DFT results

SiO₂(101) (α-cristobalite, 4.9 single silanols/nm²), band of the Si-O stretch of OH bonded to Al and Si (one mode per cell) at the reacting site after the step Al-O-H* + HfCl4 → Al-O-HfCl3* + HCl (earlier: AlMe3 monomer binds at O-H and loses Me as CH4, then H2O replaces the grafted group's Me with OH, releasing CH4 (twice)), cell covering 1.6 square nanometres by rev-vdW-DF2 (remark: the product may have lower forms) → bond length averaged over the stretching bonds 1.689 Å